| formula | symmetry | system | theory | remark | result | experiment |
|---|---|---|---|---|---|---|
| ZrTiS4 | P-3m1, no. 164 | - | PBE+D3(BJ) | - | theoretical gap between filled and empty levels 0.059 eV | - |
| Zr4CN3 | R-3m, no. 166 | point defect O_{N} (site 2 of 2), 8.33% O substitution | DFT-PBEsol | - | lattice constant a 3.245 Å; lattice constant c 31.68 Å; mean distance from the doped site to its 6 nearest neighbours 2.341 Å; change in volume per atom 0.066 % | - |
| In2TeSe | P3m1, no. 156 | two-dimensional structure, 2 ML | DFT (LDA) | - | cleavage energy 0.17 J/m2 | - |
| Li4Cd2SiGeO8 | C2, no. 5 | - | PBE+D3 | - | mean electron effective mass 0.44 m_e | - |
| Mg2SSe | R-3m, no. 166 | point defect N_{S}, site fraction 1/8 | PBE+D3 | doubtful: the moment doesn't fit the electron count, so bands are partly filled on this k-mesh | net spin moment of the cell 0.554 μB; largest spin moment on one atom 0.183 μB | - |
| CdMgAl4O8 | F-43m | - | DFT (LDA) | doubtful | hole mass (harmonic mean over directions) 1.103 m_e | - |
| Ge2ScBiSeTe4 | Cm, no. 8 | - | DFT-PBEsol | doubtful | mean electron effective mass 0.25 m_e | - |
| AlIn3Sb3N | R3m, no. 160 | - | DFT (r2SCAN) | - | theoretical band gap 0.00 eV | - |
| Si2CGe | P3m1 | neutral C-on-Si antisite (3-fold site), 36-atom cell, from the pure elements | rev-vdW-DF2 | doubtful: it includes the strain energy of another functional's geometry | formation energy 4.69 eV | - |
| tetraindium triselenide | Pnnm, no. 58 | (110) surface plane, 9.3 Å thick film | DFT (LDA) | - | theoretical smallest direct gap 0.268 eV | bulk In4Se3 (orthorhombic, Pnnm): band gap 0.64 eV (direct) |
| W7Mo | P-4m2, no. 115 | neutral point defect Va_{Mo}, 32-site supercell, μ_Mo at the Mo-rich limit | AM05 | doubtful: it includes the strain energy of another functional's geometry | formation energy 4.21 eV | - |
| In5N4As | Imm2, no. 44 | - | AM05 | doubtful: it includes the strain energy of another functional's geometry | formation energy 0.01 eV/atom | - |